First-principles data

According to r2SCAN, the W self-interstitial in tungsten disilicide (space group #139) (remark: not checked against measurements; its lowest form is W on Si's site plus Si interstitial; may not be converged with the cell's size) has an effective formation energy (stoichiometric crystal at 300 °C) of 9.80 eV and a binding energy (positive if they attract) (W on Si's site and Si interstitial) of 1.37 eV. At the PBEsol level, the Pd vacancy on Si-terminated MnP-type PdSi(001) (ideal cut, lowest-energy termination) (remark: not checked against measurements; its lowest form is Si vacancy plus Pd vacancy plus Si adatom; a lower form of the defect may exist; may depend on the cell's size; this ideal face wouldn't be stable in equilibrium) shows an effective formation energy (against the bulk, stoichiometric crystal at 300 °C) of -1.12 eV.